Formula	Space group	System	Functional	Small-strain Young's modulus [GPa]
Hf (hafnium)	P6_3/mmc, #194	tensile loading in the [2-1-10] direction, uniaxial stress state	r²SCAN	160
HfN (hafnium nitride)	Fm-3m, #225	tensile loading in the [110] direction, uniaxial stress state	r²SCAN	389